Calculated properties

When the point defect Cu_Pt in hexagonal TaMoRu₃Pt₃ [P-6m2, no. 187] (substitution level 1/9) is calculated with LDA, the density of states within about 0.4 eV of the Fermi level is 0.641 states/eV per atom.
When the point defect Fe_Zr (q = 0) (13-fold site) in hexagonal Zr₆FeAl₂ [P-62m, no. 189] (27-atom simulation cell) is calculated with TASK, the density of states within about 0.4 eV of the Fermi level is 0.846 states/eV per atom, the spin polarisation near the Fermi level is -5.55 %, the net spin moment of the cell is 1.589 μB and the largest spin moment on one atom is 3.298 μB.